r2SCAN run on ordered NbW0.8Mo0.2 (P4/mmm) finished: modulus of rigidity (G) = 77.8 GPa, Young's modulus = 211 GPa, Poisson coefficient = 0.35, mass density = 12.8 g/cm³, inverse volume compressibility = 240 GPa, universal anisotropy = 0.53
r2SCAN run on sodium thallium cobalt oxide Na3Tl3CoO8 (R-3m) finished: V_zz(Na) = -0.90 ×10²¹ V/m², η_Q(Na) = 0.89, absolute value of the nuclear quadrupole coupling constant of sodium = 2.27 MHz, frequency of the uppermost Na NQR line = 1.28 MHz, V_zz(Tl) = 23.0 ×10²¹ V/m², η_Q(Tl) = 0.26
r²SCAN+U+rVV10 shifted to the HSE06 gap run on protactinium titanium chloride PaTiCl6 (C2/m) finished: n(0) = 1.90, optical permittivity ε_opt = 3.60, n(589 nm) = 1.99, Δn (long-wavelength limit) = 0.180, optical anisotropy Δn (589 nm) = 0.294, direct absorption edge (α = 1 μm⁻¹) = 2.78 eV
HSE06 run on calcium platinum chloride CaPtCl6 (C2/c) finished: computed electronic band gap = 3.3 eV
r2SCAN run on ScPtZn4 (Pmma) finished: maximum ρλ over the transport axes = 17.2 ×10⁻¹⁶ Ω m²
r²SCAN+rVV10 shifted to the HSE06 gap run on sodium zinc bromide Na2ZnBr4 (Pnma) finished: direct absorption edge (α = 1 μm⁻¹) = 5.16 eV, computed blueshift of the absorption onset from the bandgap = 0.03 eV, direct absorption edge (α = 10 μm⁻¹) = 5.74 eV, α_dir(589 nm) = 0.00 per μm, ideal solar conversion efficiency of a 0.5 micron thick PV cell without phonon-assisted absorption = 0.0 %
r2SCAN run on Tb3Ru2Ge3 (Cmcm) finished: L* = 71, a* (CIELAB colour) = 2, CIELAB b* = 0.00, C*_ab = 2
r2SCAN run on Zr2Pd2CuAuIn2 (P-4m2) finished: maximum ρλ over the transport axes = 17.9 ×10⁻¹⁶ Ω m²
r2SCAN run on K2Pa2O5F2 (I4/mmm) finished: K 3p PDOS per atom integrated over occupied states = 6.0, normalized first moment of the occupied K 3p projected density of states about the VBM = -12.27 eV, Pa 6d PDOS per atom integrated over occupied states = 1.5, normalized first moment of the occupied Pa 6d projected density of states about the VBM = -3.09 eV, Pa 5f PDOS per atom integrated over occupied states = 1.4, normalized first moment of the occupied Pa 5f projected density of states about the VBM = -2.02 eV
r2SCAN run on hafnium silicide Hf10Si7 (P-31m) finished: unscreened plasma frequency = 2.63 eV, root mean square (RMS) electron velocity on the Fermi surface = 3.45 ×10⁵ m/s, ρ_0λ product = 25.8 ×10⁻¹⁶ Ω m², minimum plasma energy ħω_p = 1.96 eV, largest principal plasma frequency = 3.63 eV, figure of merit ρλ along the optimal transport axis = 14.7 ×10⁻¹⁶ Ω m²
r2SCAN run on SrPdAl5 (P4/mmm) finished: L* = 84, a* (CIELAB colour) = -1, CIELAB b* = 3, C*_ab = 3
r2SCAN run on lanthanum manganese copper phosphide LaMnCuP2 (I-4m2) (remark: metallic, and in good metals electrons carry most of the heat) finished: bulk/shear modulus ratio = 2.18, longitudinal wave speed c_L = 4.95 km s⁻¹, transverse elastic wave velocity v_t = 2.64 km s⁻¹, average sound velocity = 2.95 km s⁻¹, θ_Debye = 335 K, minimal lattice thermal conductivity (k_min) = 0.83 W/m·K